Crystal & Symmetry & Method & m$_e$* [m0] \\
\hline
BrKO$_2$Te & P2$_1$/m, #11 & r²SCAN & 1.10 \\
C6H9CdCl2N3S & P-1 & r2SCAN+rVV10 & 7.80 \\
WMoS4 & Cmm2 & r2SCAN+rVV10 & 0.72 \\
AsCdFO$_2$ & P2$_1$/m, #11 & r²SCAN & 0.96 \\